Calculated properties

r²SCAN gives the (001) facet of Nb<sub>6</sub>Mo<sub>5</sub>Rh [Immm, #71] (20.3 Å film) a computed VBM–CBM gap of 0.00 eV. HSE12 predicts that the (11-20) facet of BaIrGa<sub>2</sub> [R-3m, #166] (4.3 Å film) has a computed VBM–CBM gap of 0.00 eV. PBEsol predicts that the (010) facet of GaAl<sub>2</sub>As<sub>3</sub> [Pmn2<sub>1</sub>, #31] (12.1 Å film) has a computed VBM–CBM gap of 0.84 eV. HISS predicts that the (010) surface of RbCl2F [Cm] (6.9 Å film) has a computed VBM–CBM gap of 5.02 eV. v2-sregTM predicts that Hf<sub>3</sub>WC<sub>4</sub> [C2/m, #12] has a computed VBM–CBM gap of 0.00 eV. HISS predicts that the (110) surface of Y2ScZn [P4mm] (4.8 Å film) has a computed VBM–CBM gap of 0.00 eV. r²SCAN gives a film with its surfaces parallel to the (001) planes of BiAlO<sub>3</sub> (about 10 Å thick (on the ordered crystal's own axes)) a computed VBM–CBM gap of 2.19 eV. HSE06 gives NaRaAgAs2 [F222] a computed VBM–CBM gap of 0.00 eV.